Crystal; Space group; Functional; Result
Cs4ZnSe3; P-1, No. 2; r2SCAN+rVV10; "density ρ 4.16 g/cm^3; E_compound − E_competing phases 14 meV per atom; E_coh 2.88 eV per atom"
(103)-oriented Sm5Pt2Sb surface; I4/mcm, No. 140; r2SCAN meta-GGA; surface energy per unit area 1.00 J/m^2